ωB97M-V//ωB97X-D3(BJ) predicts that the gas-phase dissociative ionization e⁻ + InMe2(NSi2H6) → InMe(NSi2H6)⁺ + CH3 + 2 e⁻ (remark: not checked against measurements) has a 0 K thermochemical threshold energy of 9.07 eV.
r²SCAN-D4//ωB97X-D3(BJ) predicts that the gas-phase EI fragmentation pathway Co(O)H + e⁻ → CoO + H⁺ + 2e⁻ (remark: not checked against measurements) has a 0 K thermochemical threshold energy of 16.14 eV.
r²SCAN-D4//ωB97X-D3(BJ) gives the fragmentation of an isolated Pb(OH)4 molecule into Pb(OH)3⁻ and OH upon electron attachment (remark: not checked against measurements) a 0 K thermochemical threshold energy of -1.19 eV.
CCSD(T)//ωB97X-D3(BJ) predicts that the gas-phase dissociative electron attachment e⁻ + InH3(NCMe) → InH3⁻ + MeCN (NCMe: acetonitrile) (remark: not checked against measurements) has a 0 K thermochemical threshold energy of -0.02 eV.
ωB97M-V//ωB97X-D3(BJ) gives the gas-phase dissociative electron attachment e⁻ + Mo(EtCp)(CO)(NO) → Mo(CO)(NO) + EtCp⁻ (remark: not checked against measurements; the double hybrid and the other functionals disagree; a ground state's spin is unsure) a 0 K thermochemical threshold energy of 2.93 eV.
B2GP-PLYP-D3(BJ)//ωB97X-D3(BJ) predicts that the gas-phase dissociative ionization e⁻ + Zn(tBu) → Zn + tBu⁺ + 2 e⁻ (remark: not checked against measurements) has a 0 K thermochemical threshold energy of 6.98 eV.
r²SCAN-D4//ωB97X-D3(BJ) gives the gas-phase dissociative ionization e⁻ + AlF3(thf) → AlF2(thf) + F⁺ + 2 e⁻ (thf: tetrahydrofuran) (remark: not checked against measurements) a 0 K thermochemical threshold energy of 24.56 eV.
ωB97M-V//ωB97X-D3(BJ) predicts that the reaction SnH2Cl2(g) + e⁻ → SnHCl2⁺(g) + H(g) + 2e⁻ (remark: not checked against measurements) has a 0 K thermochemical threshold energy of 11.25 eV.
CCSD(T)//ωB97X-D3(BJ) predicts that the reaction Al(NCO)2(g) + e⁻ → Al(NCO)⁺(g) + NCO(g) + 2e⁻ (remark: not checked against measurements) has a 0 K thermochemical threshold energy of 12.34 eV.
ωB97M-V//ωB97X-D3(BJ) gives the gas-phase dissociative ionization e⁻ + SiH3(CH2tBu) → SiH2(CH2tBu) + H⁺ + 2 e⁻ (remark: not checked against measurements) a 0 K thermochemical threshold energy of 17.40 eV.
B2GP-PLYP-D3(BJ)//ωB97X-D3(BJ) predicts that the gas-phase ion-pair formation e⁻ + InMe2Cl → InMe2⁺ + Cl⁻ + e⁻ (remark: not checked against measurements) has a 0 K thermochemical threshold energy of 6.57 eV.
ωB97M-V//ωB97X-D3(BJ) gives the gas-phase dissociative ionization e⁻ + GaFI → GaF⁺ + I + 2 e⁻ (remark: not checked against measurements) a 0 K thermochemical threshold energy of 11.23 eV.
ωB97M-V//ωB97X-D3(BJ) gives the gas-phase dissociative ionization e⁻ + RhCp(CO)(PH3) → Rh(CO)(PH3) + Cp⁺ + 2 e⁻ (remark: not checked against measurements) a 0 K thermochemical threshold energy of 11.73 eV.
ωB97M-V//ωB97X-D3(BJ) gives the gas-phase ion-pair formation e⁻ + SeH(NMe2) → SeH⁻ + NMe2⁺ + e⁻ (remark: not checked against measurements; a ground state's spin is unsure; the ion is taken intact, though it has a lower isomer) a 0 K thermochemical threshold energy of 8.72 eV.
PBE0-D3(BJ)//ωB97X-D3(BJ) predicts that the gas-phase dissociative ionization e⁻ + CF3OCH3 → CF3O⁺ (much stretched) + CH3 + 2 e⁻ (parent molecule: methyl trifluoromethyl ether) (remark: DFT may falsely share the charge between the ion's pieces) has a 0 K thermochemical threshold energy of 16.71 eV.
CCSD(T)//ωB97X-D3(BJ) predicts that the gas-phase dissociative electron attachment e⁻ + ZrMeF3 → ZrMeF2 + F⁻ (remark: not checked against measurements) has a 0 K thermochemical threshold energy of 3.55 eV.
PBE0-D3(BJ)//ωB97X-D3(BJ) gives the gas-phase dissociative electron attachment e⁻ + GeHMeCl2 → GeHCl2⁻ + CH3 (remark: not checked against measurements) a 0 K thermochemical threshold energy of 0.36 eV.
B2GP-PLYP-D3(BJ)//ωB97X-D3(BJ) gives the gas-phase dissociative electron attachment e⁻ + Ir(allyl)(CO) → Ir(allyl)⁻ + CO (remark: not checked against measurements) a 0 K thermochemical threshold energy of 1.98 eV.
r²SCAN-D4//ωB97X-D3(BJ) predicts that the gas-phase dissociative electron attachment e⁻ + TiCp(OMe)3 → Ti(OMe)3⁻ + Cp (remark: not checked against measurements) has a 0 K thermochemical threshold energy of 3.12 eV.
PBE0-D3(BJ)//ωB97X-D3(BJ) predicts that the gas-phase EI fragmentation pathway ZrHCl2 + e⁻ → ZrHCl + Cl⁺ + 2e⁻ (remark: not checked against measurements) has a 0 K thermochemical threshold energy of 18.24 eV.
r²SCAN-D4//ωB97X-D3(BJ) predicts that the gas-phase dissociative ionization e⁻ + TaF5(OMe2) → TaF4(OMe2)⁺ + F + 2 e⁻ (remark: not checked against measurements) has a 0 K thermochemical threshold energy of 12.54 eV.
ωB97M-V//ωB97X-D3(BJ) predicts that the gas-phase dissociative ionization e⁻ + PEt2 → PEt⁺ + C2H5 + 2 e⁻ (remark: not checked against measurements) has a 0 K thermochemical threshold energy of 10.81 eV.
CCSD(T)//ωB97X-D3(BJ) gives the gas-phase dissociative electron attachment e⁻ + GaCl2(PH3) → GaCl(PH3)⁻ + Cl (remark: not checked against measurements) a 0 K thermochemical threshold energy of 2.09 eV.
PBE0-D3(BJ)//ωB97X-D3(BJ) gives FeBr(CO)4⁻ formation by electron attachment to gas-phase FeBr2(CO)4 with loss of a neutral bromine atom (remark: not checked against measurements; the double hybrid and the other functionals disagree) a 0 K thermochemical threshold energy of -0.53 eV.
r²SCAN-D4//ωB97X-D3(BJ) predicts that the gas-phase dissociative ionization e⁻ + AlH(NH2) → AlH⁺ + NH2 + 2 e⁻ (remark: not checked against measurements) has a 0 K thermochemical threshold energy of 11.27 eV.
B2GP-PLYP-D3(BJ)//ωB97X-D3(BJ) predicts that the gas-phase dissociative ionization e⁻ + BMe2(OCH2CF3) → BMe2⁺ + OCH2CF3 + 2 e⁻ (remark: not checked against measurements) has a 0 K thermochemical threshold energy of 11.88 eV.
r²SCAN-D4//ωB97X-D3(BJ) predicts that the gas-phase dissociative electron attachment e⁻ + GeCl3(OSiH3) → GeCl3⁻ + SiH3O (remark: not checked against measurements) has a 0 K thermochemical threshold energy of 0.33 eV.
B2GP-PLYP-D3(BJ)//ωB97X-D3(BJ) predicts that the loss of H⁻ from CHFBr2 on gas-phase electron attachment to leave neutral CFBr2 (remark: not checked against measurements) has a 0 K thermochemical threshold energy of 3.51 eV.
B2GP-PLYP-D3(BJ)//ωB97X-D3(BJ) predicts that the gas-phase ion-pair formation e⁻ + Sn(OH)(dmamp) → Sn(dmamp)⁺ + OH⁻ + e⁻ (dmamp: 1-dimethylamino-2-methyl-2-propoxo) (remark: not checked against measurements) has a 0 K thermochemical threshold energy of 7.68 eV.
r²SCAN-D4//ωB97X-D3(BJ) gives the gas-phase EI fragmentation pathway Nb(O)H + e⁻ → NbO + H⁺ + 2e⁻ (remark: not checked against measurements) a 0 K thermochemical threshold energy of 16.28 eV.
PBE0-D3(BJ)//ωB97X-D3(BJ) gives the gas-phase dissociative ionization e⁻ + Ta(NEt)I3 → Ta(NEt)I2 + I⁺ + 2 e⁻ (remark: not checked against measurements; includes a large, rough spin-orbit shift) a 0 K thermochemical threshold energy of 13.89 eV.
B2GP-PLYP-D3(BJ)//ωB97X-D3(BJ) predicts that the gas-phase dissociative ionization e⁻ + GaClI2 → GaClI + I⁺ + 2 e⁻ (remark: not checked against measurements) has a 0 K thermochemical threshold energy of 13.14 eV.